{"compound": "HfO2", "space_group": "Pca21", "system": "Zr on Hf's site next to interstitial O, charge -1, spin 1/2, about C1 symmetry", "method": "PBEsol on HSE06 geometries", "remark": "this charge is never the stable one; the electron may be partly the host's own", "total hafnium spin population [electrons]": -0.01, "total oxygen spin population [electrons]": 0.99, "total zirconium spin population [electrons]": 0.03}